Simulation summary

[r2SCAN+rVV10] α-cristobalite SiO2(101) surface with 4.9 single silanol groups per nm², band of the rock of OH2 bonded to La (mixed with the wag of OH2 bonded to La; one mode per cell) at the reacting site after the step La-O-H* + Hf(NMe2)4 → La-O-Hf(NMe2)3* + HNMe2 (earlier: LaCp3 binds at O-H and loses Cp as CpH, then H2O replaces the grafted group's Cp with OH, releasing CpH (twice)), in-plane cell area of 1.6 nm² (remark: not checked against measurements; other bonds also changed, which the equation doesn't show; the product may have lower forms): infrared intensity per cell for polarization perpendicular to the surface = 96 km/mol
[rev-vdW-DF2] amorphous InGaZnO4 with 6.9 OH per nm², band of the Si-H stretch of SiH2 bonded to two O (2 modes per cell) at the reacting site after the step O-SiH2(NHtBu)* + H2O → O-SiH2(OH)* + tBuNH2 (earlier: SiH2(NHtBu)2 binds at O-H and loses NHtBu as tBuNH2), 1.2 nm² cell (remark: not checked against measurements; one small patch, and a learned potential made the glass; the product may have lower forms): infrared intensity per cell for polarization perpendicular to the surface = 20 km/mol
[GGA-PBEsol] Ir(111) with no preadsorbed species, band of the torsion of CH3 bonded to N (mixed with the skeletal bend at Ti bonded to three Ir and three N; 5 modes per cell) at the reacting site after the step Ti(NMe2)4 → Ti(NMe2)3* + NMe2*, in-plane cell area of 1.0 nm² (remark: not checked against measurements; the product may have lower forms): infrared intensity per cell for polarization perpendicular to the surface = 7.3 km/mol
[r2SCAN+rVV10] Si(110) with adsorbed H covering the rest of the surface, band of the Si-H stretch of SiH bonded to three Si (2 modes per cell) beside the reacting site before the step AsH3(g) → AsH2* + H* (at two bonded surface atoms (bare Ge and bare Ge)), in-plane cell area of 1.3 nm² (remark: not checked against measurements): infrared intensity per cell for polarization perpendicular to the surface = 26 km/mol
[rev-vdW-DF2] pristine (0001) facet of alpha-Al2O3, band of the antisymmetric C-H stretch of CH3 bonded to N (mixed with the antisymmetric C-H stretch of CH3 bonded to Si; the higher in wavenumber of 2 such; 2 modes per cell) at the reacting site after the step SiMe2(NMe2)2 → SiMe2(NMe2)* + NMe2*, in-plane cell area of 1.4 nm² (remark: not checked against measurements; other bonds also changed, which the equation doesn't show; the product may have lower forms): infrared intensity per cell for polarization perpendicular to the surface = 0.6 km/mol
[GGA-PBEsol] (0001)-oriented β-Si3N4 with 6.0 NH2 and 6.0 NH surface species per nm², band of the bend of NH bonded to two Si (2 modes per cell) at the reacting site before the step N-H* + SiCl4 → N-SiCl3* + HCl, in-plane cell area of 1.5 nm² (remark: not checked against measurements): infrared intensity per cell for polarization perpendicular to the surface = 17 km/mol
[rev-vdW-DF2] hydroxylated hexagonal La2O3(0001) surface with 10.0 OH/nm², band of the O-H stretch of weakly hydrogen-bonded OH bonded to three La (the lower in wavenumber of 2 such; one mode per cell) at the reacting site after the step O-HfCl3* + H2O → O-HfCl2(OH)* + HCl (earlier: HfCl4 binds at O-H and loses Cl as HCl), in-plane cell area of 1.2 nm² (remark: not checked against measurements; one of several forms of this termination; the product may have lower forms): infrared intensity per cell for polarization perpendicular to the surface = 45 km/mol
[GGA-PBEsol] bare Ru(0001), band of the rock of CH3 bonded to N (mixed with the antisymmetric N-C stretch of CH3 bonded to N; the 3rd highest in wavenumber of 4 such; one mode per cell) at the reacting site after the step Ta(NMe2)5 → Ta(NMe2)4* + NMe2*, 1.0 nm² cell (remark: not checked against measurements; another conformer than in r2SCAN+rVV10; the product may have lower forms): infrared intensity per cell for polarization perpendicular to the surface = 0.0 km/mol
[GGA-PBEsol] hydroxylated monoclinic HfO2(-111) with terminal and bridging OH densities of 2.3 and 2.3 nm⁻² respectively, band of the rock of CH3 bonded to N (the 2nd highest in wavenumber of 3 such; one mode per cell) at the reacting site after the step O-H* + SiMe2(NMe2)2 → O-SiMe2(NMe2)* + HNMe2, in-plane cell area of 1.3 nm² (remark: not checked against measurements; the product may have lower forms): infrared intensity per cell for polarization perpendicular to the surface = 0.3 km/mol